First-principles data

compound & space group & case & method & remark & work function [eV] \\
\hline
Nb2PdSe6 & C2/m & (20-1) surface, ending in Se over 2 Se & r2SCAN+rVV10 & - & 5.35 \\
orthorhombic BaHf$_{2}$F$_{11}$(001) & Ibam, #72 & top layer half a layer of F, then Ba & DFT-r2SCAN & The work function lies outside the usual range, so it may be wrong & 8.19 \\
tetragonal TbMn$_{4}$Al$_{8}$(101) & I4/mmm, #139 & top layer half a layer of Al, then TbMn$_{2}$Al$_{2}$ & DFT-r2SCAN & - & 3.96 \\
tetragonal GdAg$_{2}$Si$_{2}$(101) & I4/mmm, #139 & top layer Ag, then Si & DFT-r2SCAN & - & 4.55 \\